Task: estimate the DFT (PBE) result for ordered In0.5Ga0.5 (C2/m, no. 12) (remark: doubtful: it includes the strain energy of another functional's geometry).
Answer: energy relative to the CsCl-type phase 9.18 meV atom⁻¹

Task: estimate the PET-OMAD-S (machine-learned potential) result for intermetallic TiPt (R-3m, no. 166).
Answer: energy relative to the CsCl-type phase 149.5 meV atom⁻¹